monoclinic ZrO2 (P21/c, #14), Sr–Ge defect pair (Sr_Zr–Ge_Zr), charge -1, spin 1/2, about C1 symmetry, nucleus: O with 1 O at 2.12 Å and 3 Zr at 2.13 to 2.16 Å, with the most spin
functional: DD-PBE0 on HSE06 geometries
remark: this charge is never the stable one
isotropic ¹⁷O hyperfine coupling a: -67.3 MHz
axial ¹⁷O hyperfine coupling b (A∥ = a + 2b): -81.1 MHz
quadrupole coupling eQVzz/h of ¹⁷O: -7.08 MHz
net spin on the atom (in its Voronoi cell): 0.496 electrons

ferroelectric orthorhombic HfO2, O–Zr defect pair (O_i–Zr_Hf), charge -1, spin 1/2, about C1 symmetry, nucleus: O with 1 O at 2.00 Å, 2 Hf at 2.06 to 2.07 Å and 1 Zr at 2.32 Å, part of the defect, 2.0 Å from the atom with the most spin
functional: r2SCAN on HSE06 geometries
remark: this charge is never the stable one; the electron may be partly the host's own; in a test radical the isotropic part was over 25% off the all-electron value
isotropic ¹⁷O hyperfine coupling a: -102 MHz
axial ¹⁷O hyperfine coupling b (A∥ = a + 2b): -60.0 MHz

hexagonal La2O3 (P-3m1), Ni on La's site, charge +1, spin 2, about Cs symmetry, nucleus: O with 1 Ni at 1.93 Å and 3 La at 2.35 Å, 1.93 Å from the atom with the most spin
functional: hybrid DFT (HSE06)
remark: a lower, rearranged state exists
isotropic ¹⁷O hyperfine coupling a: -13.2 MHz
axial ¹⁷O hyperfine coupling b (A∥ = a + 2b): -6.23 MHz
quadrupole coupling eQVzz/h of ¹⁷O: -4.10 MHz
field-gradient asymmetry η: 0.00
net spin on the atom (in its Voronoi cell): 0.167 electrons
net s spin on the atom (in its PAW sphere): 0.007 electrons

monoclinic Ga2O3, Ge–Ca defect pair (Ge_Ga–Ca_Ga), charge +1, spin 1/2, on the Ga site with 4 O at a mean 1.84 Å and the Ga site with 6 O at a mean 2.00 Å, about C1 symmetry, nucleus: O with 3 Ga at 1.84 to 1.96 Å, 2.81 Å from the atom with the most spin
functional: r2SCAN on HSE06 geometries
remark: in a test radical the isotropic part was over 25% off the all-electron value
isotropic ¹⁷O hyperfine coupling a: -17.0 MHz
axial ¹⁷O hyperfine coupling b (A∥ = a + 2b): -15.2 MHz

HfZrO4 (Pc, #7), W–Sr defect pair (W_Hf–Sr_Hf), polar orthorhombic phase, Hf and Zr in alternate (001) planes, charge -2, spin 1, about C1 symmetry, nucleus: O with 1 Zr at 1.97 Å, 1 W at 2.00 Å and 1 Sr at 2.26 Å, 2.0 Å from the atom with the most spin
functional: r2SCAN on HSE06 geometries
remark: in a test radical the isotropic part was over 25% off the all-electron value
isotropic ¹⁷O hyperfine coupling a: -4.31 MHz
axial ¹⁷O hyperfine coupling b (A∥ = a + 2b): -2.66 MHz

hexagonal GeO2, vacancy–Hf defect pair (Vac_O–Hf_Ge), charge +1, spin 1/2, about C1 symmetry, nucleus: O with 2 Ge at 1.74 to 1.75 Å, 3.36 Å from the atom with the most spin
functional: r2SCAN on HSE06 geometries
remark: this charge is never the stable one; in a test radical the isotropic part was over 25% off the all-electron value
isotropic ¹⁷O hyperfine coupling a: -7.83 MHz
axial ¹⁷O hyperfine coupling b (A∥ = a + 2b): -0.89 MHz

MgO (Fm-3m), N on O's site next to interstitial H, charge -1, spin 1/2, about Cs symmetry, nucleus: O with 1 H at 1.92 Å and 6 Mg at 2.04 to 2.25 Å, 1.92 Å from the atom with the most spin
functional: r2SCAN on HSE06 geometries
remark: this charge is never the stable one; in a test radical the isotropic part was over 25% off the all-electron value
isotropic ¹⁷O hyperfine coupling a: -93.0 MHz
axial ¹⁷O hyperfine coupling b (A∥ = a + 2b): -19.5 MHz

α-Al2O3 (R-3c, #167), Mg–Ca defect pair (Mg_Al–Ca_Al), charge -1, spin 1/2, about C1 symmetry, nucleus: O with 3 Al at 1.85 to 1.97 Å and 1 Mg at 2.21 Å, 2.16 Å from the atom with the most spin
functional: PBEsol on HSE06 geometries
isotropic ¹⁷O hyperfine coupling a: -41.1 MHz
axial ¹⁷O hyperfine coupling b (A∥ = a + 2b): -61.1 MHz
quadrupole coupling eQVzz/h of ¹⁷O: -5.45 MHz
net spin on the atom (in its Voronoi cell): 0.381 electrons

cassiterite (SnO2), Sb–Ga defect pair (Sb_Sn–Ga_Sn), charge +1, spin 1/2, about Cs symmetry, nucleus: O with 1 Ga at 2.16 Å and 2 Sn at 2.18 to 2.21 Å, with the most spin
functional: DD-PBE0 on HSE06 geometries
isotropic ¹⁷O hyperfine coupling a: -52.5 MHz
axial ¹⁷O hyperfine coupling b (A∥ = a + 2b): -131 MHz
quadrupole coupling eQVzz/h of ¹⁷O: -13.3 MHz
net spin on the atom (in its Voronoi cell): 0.899 electrons

alpha-quartz SiO2, Hf–F defect pair (Hf_Si–F_O), charge 0, spin 1/2, about C1 symmetry, nucleus: O with 2 Si at 1.62 Å, 1.62 Å from the atom with the most spin, the lower in isotropic coupling's size of 2 such
functional: DD-PBE0 on HSE06 geometries
remark: this charge is never the stable one
isotropic ¹⁷O hyperfine coupling a: -43.3 MHz
axial ¹⁷O hyperfine coupling b (A∥ = a + 2b): -4.06 MHz
quadrupole coupling eQVzz/h of ¹⁷O: -5.65 MHz
net spin on the atom (in its Voronoi cell): 0.028 electrons

wurtzite ZnO (P63mc, #186), Sn–Mg defect pair (Sn_Zn–Mg_Zn), charge +1, spin 1/2, about Cs symmetry, nucleus: O with 1 Sn at 2.02 Å and 3 Zn at 2.04 to 2.05 Å, 2.02 Å from the atom with the most spin, mean of 2 alike
functional: hybrid DFT (HSE06)
remark: probably depends on the cell's size
isotropic ¹⁷O hyperfine coupling a: -140 MHz
axial ¹⁷O hyperfine coupling b (A∥ = a + 2b): -10.6 MHz
quadrupole coupling eQVzz/h of ¹⁷O: -2.64 MHz
field-gradient asymmetry η: 0.13
net spin on the atom (in its Voronoi cell): 0.081 electrons
net s spin on the atom (in its PAW sphere): 0.015 electrons

hafnon (HfSiO4), Cu at the Hf position (Cu_Hf), charge +1, spin 2, about C1 symmetry, nucleus: O with 1 Si at 1.63 Å, 1 Cu at 1.97 Å and 1 Hf at 2.28 Å, 1.97 Å from the atom with the most spin
functional: r2SCAN on HSE06 geometries
remark: a lower, rearranged state exists; in a test radical the isotropic part was over 25% off the all-electron value
isotropic ¹⁷O hyperfine coupling a: -18.2 MHz
axial ¹⁷O hyperfine coupling b (A∥ = a + 2b): -5.38 MHz